Simulation summary

| formula | system | method | remark | result |
|---|---|---|---|---|
| a-SiO₂ with 4.1 Si-CH₃ groups/nm² | etch step (*O)2Si(CH3)2 + HF(g) + NH3(g) → (*O)2SiF(CH3) + CH4(g) + NH3(g) (HF replacing CH3, with NH3 as the proton's relay), Si site with initial bond lengths Si-O 1.64, 1.65 Å and Si-C 1.84, 1.85 Å, breaking the 1.84 Å bond, 1.45 nm² cell | r2SCAN+rVV10 | may include the release of crowding strain; one patch of a glass that a learned potential made; one site of one small amorphous model | top of the slab's occupied states relative to vacuum at the end of the step, with any evolved gas removed -7.50 eV; bottom of the slab's unoccupied states relative to vacuum at the end of the step, with any evolved gas removed -1.10 eV; change in supercell dipole along the outward surface normal, from the pre-reaction surface to the post-reaction surface free of gaseous products 0.03 e Å |
| a-HfF₄ | lateral cell area of 1.39 nm² | HSE06-D3(BJ)//r2SCAN+rVV10 | one site of one small amorphous model | E_VBM − E_vac of the slab -11.54 eV; CBM of the slab vs. vacuum -3.45 eV |
| Si(111), with one H on each top Si atom | etch step (*Si)SiH3 + H(g) → *Si• + SiH4(g) (H• breaking the last Si-Si back bond), 1.15 nm² cell | r2SCAN+rVV10 | its k-points omit Γ, so the gap may be too wide | highest occupied level of the slab relative to the vacuum level before reaction -5.05 eV; pre-reaction lowest unoccupied energy level of the slab with respect to vacuum -3.62 eV; top of the slab's occupied states relative to vacuum at the end of the step, with any evolved gas removed -5.06 eV; bottom of the slab's unoccupied states relative to vacuum at the end of the step, with any evolved gas removed -3.96 eV |
| amorphous Si₃N₄ substrate covered with NH₂ at 4.3 per nm² and NH at 4.3 per nm² | etch step (*N)SiF3 + HF(g) → *NH + SiF4(g) (HF breaking the last Si-N back bond, with a neighbouring group of the surface as the proton's relay; once the site has reacted with 2 HF; the site also has a dative bond to *NH2), Si site with initial bond lengths Si–F 1.61, 1.61 and 1.63 Å, Si–N 1.73 and 2.15 Å, cleavage of the 1.73 Å bond, 1.16 nm² surface cell | r2SCAN+rVV10 | one patch of a glass that a learned potential made; one site of one small amorphous model; the surface is metastable, as it has a lower form | highest occupied level of the slab relative to the vacuum level before reaction -4.94 eV; pre-reaction lowest unoccupied energy level of the slab with respect to vacuum -0.98 eV |
| AlN(10-10), with one NH2 on each top Al and one H on each top N | reaction N-AlMe2* + N → N-AlMe(CH2)* + NH (hydrogen abstraction by a radical; following N-H* + AlMe3 → N-AlMe2* + CH4; the grafted Al is bonded to one N and one NH2 of the surface), 0.93 nm² cell | r2SCAN+rVV10 | - | highest occupied orbital energy E_HOMO of the reacted slab (vacuum level at zero, any gaseous product desorbed) -5.35 eV; position of the reacted slab's lowest empty electronic state relative to E_vac after release of any product gas -2.52 eV; Δμ⊥ per cell after the step vs. the surface before it (positive outward, any gas product removed) 0.02 e Å |
| NiCl₂(101̄4) slab | lateral cell area of 1.44 nm² | r2SCAN+rVV10 | - | E_VBM − E_vac of the slab -6.74 eV; CBM of the slab vs. vacuum -4.97 eV |
| amorphous HfO₂ surface with an OH density of 6.7 nm⁻² | full inhibitor layer of methanethiol (bound by MeSH + OH* → CH3S* + H2O), in-plane cell area 1.19 nm², areal density of 3.3 molecules/nm² | r2SCAN+rVV10 | one patch of a glass that a learned potential made | highest occupied state of the slab referenced to the vacuum level -5.76 eV; LUMO energy of the slab relative to the vacuum level -1.86 eV |
| hydrogen-covered Si(001) with a (2×1) reconstruction | neutral N atom on Si's site, periodic cell with a 2.36 nm² cross section | r2SCAN+rVV10 | includes a rearrangement of the surface; its k-points omit Γ, so the gap may be too wide | highest occupied level of the slab (with N in the top atomic layer, relative to vacuum) -3.82 eV; lowest unoccupied level of the slab (with N in the top atomic layer, relative to vacuum) -3.60 eV; highest occupied level of the slab (with N in the third atomic layer (between the dimer rows), relative to vacuum) -5.02 eV; lowest unoccupied level of the slab (with N in the third atomic layer (between the dimer rows), relative to vacuum) -4.03 eV |
| model native oxide of W: a-WO₃, 4.1 OH nm⁻² | inhibitor layer of butanethiol (bound by BuSH + OH* → C4H9S* + H2O), in-plane cell area 1.46 nm², areal density of 0.7 molecules/nm² | r2SCAN+rVV10 | one patch of a glass that a learned potential made; this layer may not form | highest occupied state of the slab referenced to the vacuum level -6.69 eV; LUMO energy of the slab relative to the vacuum level -5.18 eV |
| fluorinated anatase TiO2(101), with 5.2 terminal F and 5.2 bridging F per nm² | etch step *TiF2 + *O + HF(g) + HF(g) → *TiF2-F + *O-H + HF(g) (HF splitting its H-F bond over TiF2 and O, with a second HF as the proton's relay), periodic slab with a lateral area of 1.16 nm² | r2SCAN+rVV10 | - | top of the slab's occupied states relative to vacuum at the end of the step, with any evolved gas removed -9.67 eV; bottom of the slab's unoccupied states relative to vacuum at the end of the step, with any evolved gas removed -6.74 eV; change in supercell dipole along the outward surface normal, from the pre-reaction surface to the post-reaction surface free of gaseous products 0.00 e Å |
| (100)-oriented Si₀.₅Ge₀.₅ with every surface dimer passivated as Si–OH and Ge–H, on alternate sides of the dimer row | etch step (*Ge)2(*GeH)Si(OH) + HF(g) + HF(g) → (*Ge)2(*GeH)SiF + HF(g) + H2O(g) (HF replacing OH, with a second HF as the proton's relay), attack on the 1.66 Å bond of the Si with pre-reaction bonds to O (1.66 Å) and Ge (2.39, 2.39, 2.46 Å), in a cell of 1.22 nm² | r2SCAN+rVV10 | its k-points omit Γ, so the gap may be too wide; one random arrangement of the alloy | highest occupied level of the slab relative to the vacuum level before reaction -4.73 eV; pre-reaction lowest unoccupied energy level of the slab with respect to vacuum -3.24 eV; top of the slab's occupied states relative to vacuum at the end of the step, with any evolved gas removed -4.94 eV |
| H-terminated 4H-SiC(0001) (one H per surface Si atom) | etch step (*C)3SiH + H2O(g) → (*C)2SiH(OH) + *CH (H2O breaking the Si-C back bond), periodic slab with a lateral area of 0.98 nm² | r2SCAN+rVV10 | on the hexagonally stacked one of this polytype's two terraces | highest occupied level of the slab relative to the vacuum level before reaction -6.14 eV; pre-reaction lowest unoccupied energy level of the slab with respect to vacuum -3.29 eV; outward dipole moment of the cell at the TS relative to the unreacted surface 0.24 e Å |